{"formula": "interphase-boundary diffusion of Zn along the coincidence-matched Cu(111)/Ti(0001) interface", "case": "matched at 4:3 surface cells, rotated by 30°, Ti strained by -0.6% and -0.6%", "xc": "RPBE", "remark": "the same calculation in r2SCAN missed its lab check; an idealized interface", "Em of the substitutional Zn–Cu vacancy pair along [1̄01] [eV]": 0.60, "Em of the substitutional Zn–Cu vacancy pair along [12̄1] [eV]": 0.60}
{"formula": "amorphous InGaZnO_x (In/Ga/Zn molar ratio 1/3/6)", "case": "O atom (bonded to 3 Zn; 3.58 Å from the defect) at interstitial H (charge +1; as a hydroxyl; nearest metals Zn at 2.3 Å, Zn at 2.4 Å, Zn at 2.5 Å, Ga at 2.8 Å and Zn at 2.8 Å)", "xc": "LAK on r2SCAN geometries", "remark": "such values missed their lab check; a learned potential made the glass", "C_Q(¹⁷O) [MHz]": 4.15}
{"formula": "cubic Y₂O₃", "case": "Sb substitutional on Y, on the Y site with 6 O neighbours at a mean 2.28 Å, net spin 0 μB at charge 0 and 1 μB at charge -1, in a metastable form at charge -1", "xc": "HSE06", "remark": "one charge is never the lowest (negative U); the host also self-traps holes; such values missed their lab check", "emission linewidth at 0 K for hole capture by the -1 charge state [eV]": 0.48}
{"formula": "4H-SiC", "sg": "P63mc", "case": "Be on Si's site next to P on C's site, 4H polytype, charge +1, on the Si site with 4 C at 1.89 to 1.90 Å and the C site with 4 Si at 1.89 Å", "xc": "r²SCAN", "remark": "such values missed their lab check; the ground state's spin is unsure; the frozen core may make Si's shifts 10 to 20% too large", "initial-state chemical shift of the Si 2p binding energy with respect to the defect-free host, averaged over 3 atoms located 2.8 Å from the center of the defect [eV]": 0.41, "ΔEB(Si 2p) w.r.t. perfect bulk (initial-state approx., 1 atom, 3.0 Å from defect center) [eV]": 0.37, "initial-state chemical shift of the Si 2p binding energy with respect to the defect-free host, averaged over 2 atoms located 3.1 Å from the center of the defect [eV]": 0.17, "initial-state Si 2p ΔBE referenced to the defect-free host (1 atom, distance to defect center 3.4 Å, algebraic minimum over 2 nonequivalent sites at that distance) [eV]": 0.13, "initial-state ΔEB(Si 2p) w.r.t. perfect crystal (one atom at r = 3.4 Å from defect center, higher-valued of 2 site types at this r) [eV]": 0.20, "initial-state Si 2p ΔBE referenced to the defect-free host (1 atom, distance to defect center 3.6 Å, algebraic minimum over 2 nonequivalent sites at that distance) [eV]": 0.30}
{"formula": "β-Si₃N₄(101̄0) with NH₂ and NH coverages of 4.5 and 4.5 nm⁻²", "case": "band of the symmetric C-H stretch of CH3 bonded to Si (3 modes per cell) at the reacting site after the step N-H* + SiMe3(NMe2) → N-SiMe3* + HNMe2, 1.3 nm² cell", "xc": "r2SCAN+rVV10", "remark": "such values missed their lab check in r2SCAN+rVV10; the product may have lower forms", "intensity-weighted centroid of the harmonic frequencies [cm⁻¹]": 3007, "anharmonic wavenumber ν̃_anh (Morse approximation) [cm⁻¹]": 2879, "harmonic frequency of the deuterated isotopologue (D replacing H) [cm⁻¹]": 2161}
{"formula": "polar Pca2_1 ZrO₂(001) slab between the (110) faces of two molybdenum electrodes shorted together", "case": "8 cation planes thick, bcc Mo strained to fit the film, abrupt single-domain model, polarization counted from cubic fluorite, with 1/2 N added for each outermost cation at its top interface, polarized toward the top interface", "xc": "r2SCAN+rVV10", "remark": "not checked against measurements", "mid-film out-of-plane polarization as a fraction of the bulk value [%]": 88}
{"formula": "elementary step AlF₂I* + * → AlFI* + F* on Ni₂Al₃(101̄1) with Al termination", "xc": "harmonic transition-state theory on optB88-vdW//rev-vdW-DF2", "remark": "the same calculation in rev-vdW-DF2 missed its lab check on barriers", "decadic logarithm of the forward rate coefficient in s⁻¹ at 200 °C": 6.6, "decadic logarithm of the forward rate coefficient in s⁻¹ at 300 °C": 7.7, "decadic logarithm of the forward rate coefficient in s⁻¹ at 400 °C": 8.6, "log10 of the reverse rate constant in s⁻¹ at 300 °C, per site at unit coverages": 10.0, "log10 of the reaction probability per incident gas molecule at 300 °C": 0.0}
{"formula": "Ru(0001), with a quarter layer of O in hcp hollows (2×2)", "case": "I atom (bonded to Si) of intact adsorbed SiI4, coverage 0.99 per nm²", "xc": "r2SCAN on r2SCAN+rVV10 geometries", "remark": "at best metastable, as a reacted form is lower", "net Bader charge of the iodine atom in the ground state [e]": -0.39}
{"formula": "the reaction NiHCl* → NiCl* + H* on Al-terminated NiAl(100)", "xc": "harmonic transition-state theory on r2SCAN+rVV10//rev-vdW-DF2", "remark": "the same calculation in rev-vdW-DF2 missed its lab check on barriers", "decadic logarithm of the forward rate coefficient in s⁻¹ at 200 °C": 5.8, "decadic logarithm of the forward rate coefficient in s⁻¹ at 300 °C": 7.2, "decadic logarithm of the forward rate coefficient in s⁻¹ at 400 °C": 8.1, "log10 of the reverse rate constant in s⁻¹ at 300 °C, per site at unit coverages": 9.2}
{"formula": "rhodium deposition on Rh(100) by thermal ALD cycles of an (EtCp)Rh(chd) dose, exposure to O₂ and a final H₂ step", "case": "doses: 10 Pa for 2 s then 100 Pa for 10 s then 100 Pa for 10 s, with 5 s purges, chd: 1,3-cyclohexadiene", "xc": "a mean-field microkinetic model on optB88-vdW//rev-vdW-DF2 (worse than guessing on published processes)", "remark": "this model missed its lab check; the model has no sink for the precursor's carbon, so any that stays limits growth; saturation is unsure, as dense layers rebuild the surface", "T_min of the ALD window (scan range 50–400 °C) [°C]": 150}
{"formula": "wurtzite AlN", "sg": "P6₃mc", "case": "Ti–Zn complex (Ti_{Al}–Zn_{Al}), charge +1, spin 1/2, about Cs symmetry, nucleus: N with 4 Al at 1.89 to 1.90 Å, 2.93 Å from the atom with the most spin, mean of 2 alike", "xc": "r2SCAN on HSE06 geometries", "remark": "in a test radical the isotropic part was over 25% off the all-electron value", "¹⁴N Fermi contact hyperfine constant [MHz]": 3.33, "dipolar hyperfine coupling T of ¹⁴N (A∥ = A_iso + 2T) [MHz]": 2.64}
{"formula": "gaseous IrHCl", "case": "name: chlorohydridoiridium", "xc": "binary-encounter-Bethe (BEB) theory on G0W0 levels//ωB97X-D3(BJ)", "remark": "not checked against measurements", "Maxwellian electron-impact ionization rate coefficient at Te = 2 eV [m³/s]": 5.2e-16, "Maxwellian electron-impact ionization rate coefficient at Te = 3 eV [m³/s]": 3.7e-15, "Maxwellian electron-impact ionization rate coefficient at Te = 5 eV [m³/s]": 2.1e-14, "Maxwellian electron-impact ionization rate coefficient at Te = 10 eV [m³/s]": 9.3e-14}
{"formula": "amorphous In2O3 (in cells of 150 atoms)", "xc": "r²SCAN", "remark": "a learned potential made the glass; not checked against measurements", "mean effective mass of electrons [mₑ]": 0.179}
{"formula": "monoclinic ZrO2", "sg": "P21/c", "case": "Si on Zr's site next to Si on Zr's site, charge +1, C1 symmetry, local vibrational mode: the 3rd highest of 3, mainly a stretch of O-Si", "xc": "RPBE at r2SCAN's lattice", "remark": "its lab check passed, but had no case like this", "harmonic frequency calculated in the 72-atom host supercell with one k-point [cm⁻¹]": 837}
{"formula": "non-crystalline Al₃O₃N", "case": "reaction Al-N + NH3 → Al-NH2 + H-N of one molecule with one Al-N bond, at one 1.91 Å bond picked as typical, with the attacked Al bonded to 1 O and 3 N, and the leaving N to 4 Al at angles of 87°, 113° and 114° to the bond", "xc": "r2SCAN+rVV10", "remark": "this method missed its lab check on reaction energies; a learned potential made the glass; other bonds change too; the search is unsure in glasses with a metal; the attacked bond doesn't fully break", "energy of the product minus that of the free molecule plus the empty glass [eV]": 1.88}
{"formula": "thermal ALD of MoSi2 on Mo/Si-terminated tetragonal MoSi2(110) from Mo((CH3)3CN)2(N(CH3)2)2, then SiH3Cl", "case": "doses: 10 Pa for 2 s then 100 Pa for 10 s, with 5 s purges", "xc": "a mean-field microkinetic model on r2SCAN+rVV10//rev-vdW-DF2 (worse than guessing on published processes)", "remark": "this model missed its lab check; growth from the precursor alone may be false; the model has no sink for the precursor's carbon, so any that stays limits growth; saturation is unsure, as dense layers rebuild the surface; no growth of MoSi2, with solid Si3N4 favoured; that may be false, as this functional puts deposition too far uphill", "net Mo GPC at 100 °C [atoms/nm²]": 0.00, "net Si GPC at 100 °C [atoms/nm²]": 0.00, "net Mo GPC at 200 °C [atoms/nm²]": 0.00, "net Si GPC at 200 °C [atoms/nm²]": 0.00, "net Mo GPC at 300 °C [atoms/nm²]": 0.00, "net Si GPC at 300 °C [atoms/nm²]": 0.00}
{"formula": "ScAl", "sg": "Pm-3m", "case": "Na on Sc's site", "xc": "optB86b-vdW on r2SCAN geometries", "remark": "not checked against measurements", "defect formation energy of dissolved Na, chemical potentials fixed by bulk Na and bulk Sc [eV]": 1.46}
{"formula": "amorphous gallium zinc oxide with an atomic Ga:Zn ratio of 5:1", "case": "O atom (bonded to 2 Ga and 1 Zn; 2.10 Å from the defect) at an O vacancy holding two H (charge +2; as one H on metal and a hydroxyl; the missing O was bonded to 2 Ga and 1 Zn; nearest metals Ga at 1.8 Å, Ga at 2.1 Å, Zn at 2.5 Å, Ga at 2.9 Å and Ga at 3.1 Å)", "xc": "r²SCAN", "remark": "not checked against measurements; a learned potential made the glass; without the cell's charged background, about 0.2 eV higher per unit of positive charge; with the core hole its sign may differ", "initial-state contribution to the O 1s binding energy shift from the average over O atoms in the defect-free film [eV]": 0.16, "ΔEB(O 1s, initial state) with respect to the same site in the defect-free cell [eV]": 0.37}
{"formula": "amorphous InGaZnO_x (In/Ga/Zn molar ratio 2/1/3)", "case": "O atom (bonded to 2 In and 1 Zn; 3.30 Å from the defect) at an O vacancy (charge +2; the missing O was bonded to 2 In and 2 Zn; nearest metals In at 2.4 Å, In at 2.4 Å, Zn at 2.6 Å, Zn at 3.4 Å and Zn at 3.5 Å)", "xc": "r²SCAN", "remark": "not checked against measurements; a learned potential made the glass; without the cell's charged background, about 0.2 eV higher per unit of positive charge; with the core hole its sign may differ", "initial-state contribution to the O 1s binding energy shift from the average over O atoms in the defect-free film [eV]": -0.39, "ΔEB(O 1s, initial state) with respect to the same site in the defect-free cell [eV]": 0.15}
{"formula": "an extra Nb atom in amorphous InGaZnO4", "case": "charge +5, Fermi level at mid-gap, mean over cells' lowest sites", "xc": "r²SCAN", "remark": "not checked against measurements; a learned potential made the glass", "solution energy with bulk niobium as the reference state [eV]": -6.51, "solution energy referenced to the isolated Nb atom [eV]": -12.93}
{"formula": "α-cristobalite SiO₂(101) with a single-silanol density of 4.9 nm⁻²", "case": "reaction O-Ti(OEt)3* + H2O → O-Ti(OH)(OEt)2* + EtOH (co-reactant's ligand exchange; following O-H* + Ti(OEt)4 → O-Ti(OEt)3* + EtOH; the grafted Ti is bonded to one O of the surface), 1.63 nm² cell", "xc": "transition-state theory on r2SCAN+rVV10", "remark": "this method missed its lab check on barriers; the products lie above the transition state", "log10 of the rate constant (s⁻¹) for reaction from the adsorbed state at 100 °C": 10.3, "log10 of the rate constant (s⁻¹) for reaction from the adsorbed state at 200 °C": 10.8, "log10 of the rate constant (s⁻¹) for reaction from the adsorbed state at 300 °C": 11.1, "log10 of the rate constant (s⁻¹) for reaction from the adsorbed state at 400 °C": 11.3}
{"formula": "monoclinic HfO₂", "case": "Ti–N complex (Ti_{Hf}–Nᵢ), charge 0, spin 1/2, about C1 symmetry, nucleus: O with 1 Ti at 1.94 Å and 2 Hf at 2.05 to 2.11 Å, 2.94 Å from the atom with the most spin", "xc": "HSE06", "remark": "this charge is never the stable one; the sign means little, as η is near 1", "quadrupolar coupling constant χ of oxygen-17 [MHz]": -2.00, "η": 0.90}
{"formula": "BH₃(ads) → BH₂(ads) + H(ads) on acetylacetonate-covered Mo(110) (2.3 ligands/nm²)", "case": "1.75 nm² cell, acac: acetylacetonate", "xc": "harmonic transition-state theory on optB88-vdW//rev-vdW-DF2", "remark": "the same calculation in rev-vdW-DF2 missed its lab check on clean surfaces' barriers; the layer has a lower arrangement that the search missed; the barrier may be too high, as the path starts above the reactants' lowest state", "decadic logarithm of the forward rate coefficient in s⁻¹ at 200 °C": 7.5, "decadic logarithm of the forward rate coefficient in s⁻¹ at 300 °C": 8.6, "decadic logarithm of the forward rate coefficient in s⁻¹ at 400 °C": 9.3}
{"formula": "cubic CaF₂", "case": "La–H complex (La_{Ca}–Hᵢ), in its lowest form at each charge", "xc": "HSE06", "remark": "not checked against measurements", "ΔE^f (q = 0, hydrostatic, ΔV/V0 = -1.5%) [meV]": 103, "ΔE^f (q = 0, hydrostatic, ΔV/V0 = +1.5%) [meV]": -98, "strain-induced change in formation energy of the defect in charge state 0, most favourable orientation, (001) biaxial strain of -2% [meV]": 178, "strain-induced change in formation energy of the defect in charge state 0, most favourable orientation, (001) biaxial strain of +2% [meV]": -224, "strain-induced shift in formation energy for the lowest-energy defect orientation, uniaxial stress along [110], -1% strain, q = 0 [meV]": 25, "strain-induced shift in formation energy for the lowest-energy defect orientation, uniaxial stress along [110], +1% strain, q = 0 [meV]": -28}
{"formula": "hydroxylated α-Al2O3(0001), with 15.3 bridging OH per nm²", "case": "C atom (in a molecule with no bond to the surface; bonded to 2 H and 2 C; one of 2 alike) of intact adsorbed Ru(EtCp)2, coverage 0.73 per nm²", "xc": "PBEsol ΔSCF on r2SCAN+rVV10 geometries", "remark": "its lab check passed, but had no case like this", "C 1s core-level binding energy (CLBE, from the surface's pre-adsorption vacuum level, aligned to one measured peak) [eV]": 289.71}
{"formula": "SiI₄ on Co/Si-terminated CoSi₂(110)", "xc": "optB88-vdW//rev-vdW-DF2", "remark": "the same calculation in rev-vdW-DF2 missed its lab check", "adsorption energy E_ads (negative = bound) [eV]": -1.31, "formation energy w.r.t. HI(g) + SiH₄(g) + H₂(g) [eV]": -4.05}
{"formula": "GeTe", "sg": "R3m", "case": "polar rhombohedral structure, in compression along [10-10], other stresses relaxed", "xc": "HSE06 on r2SCAN geometries", "remark": "past the first instability in r2SCAN; on a coarse k-mesh that may miss the band edges", "energy gap Eg at the strain of maximum r2SCAN stress [eV]": 0.00}
{"formula": "hexagonal La₂O₃", "case": "Si–H complex (Si_{La}–Hᵢ), charge 0, atom: O with 5 La at 2.40 to 2.83 Å, 3.7 Å from the defect", "xc": "r²SCAN", "net Bader charge on O in the ground state [e]": -1.40, "Bader charge difference Δq of O (defective minus pristine crystal) [e]": 0.04}
{"formula": "bare Cu2O(111)", "case": "reaction CuCl(py)* + H* (on O) → Cu vacancy holding 1 H + CuCl(py)(g) (py = pyridine) at a top Cu atom (originally bonded to 1 O), 1.24 nm² cell", "xc": "HSE06-D3(BJ)//r2SCAN+rVV10", "remark": "not checked against measurements; its electronic state is in doubt", "E_des(etch product) [eV]": 3.10}
{"formula": "rutile MgF₂", "sg": "P4₂/mnm", "case": "Br substitutional on F", "xc": "DD-RSH-CAM", "remark": "a charge may not be stable", "emission FWHM at 300 K for electron capture in charge state +1 [eV]": 0.79}
{"formula": "reaction 4 Al(C2H5)3(g) + TiCl4(g) → Ti(s) + 4 Al(C2H5)2Cl(g) + 4 C2H4(g) + 2 H2(g)", "xc": "optB88-vdW//rev-vdW-DF2", "remark": "this method missed its lab check, putting depositions too far uphill", "ΔG_rxn (200 °C, each gas at 1 bar) [eV]": -0.17, "ΔG_rxn (300 °C, each gas at 1 bar) [eV]": -0.83, "ΔG_rxn (400 °C, each gas at 1 bar) [eV]": -1.48}
{"formula": "amorphous indium gallium oxide with an atomic In:Ga ratio of 1:5", "case": "O atom (neighbours Ga at 1.95 Å (which has 4 O), Ga at 1.98 Å (5 O), Ga at 2.01 Å (5 O), Ga at 2.27 Å (5 O); 3.87 Å from the defect) at an O vacancy (charge +2; the missing O was bonded to 1 In and 2 Ga; nearest metals Ga at 2.4 Å, Ga at 2.6 Å, In at 2.6 Å, In at 3.0 Å and Ga at 3.1 Å), 1 eV broadening, energy scale calibrated to ZnO's measured peak", "xc": "r2SCAN with a full core hole", "remark": "not checked against measurements; a learned potential made the glass; includes a lasting rearrangement of the glass", "O K-edge absorption cross section at the 1st of 3 peaks [Mb]": 1.43, "maximum cross-section σ_max of O K-edge absorption peak 2 of 3 [Mb]": 0.66, "maximum cross-section of the 3rd of 3 peaks in the O K-edge absorption spectrum [Mb]": 0.43}